DFT results

compound & space group & theory & computed band gap [eV] \\
\hline
HRbTe & P6$_{3}$mc & HSE & 3.31 \\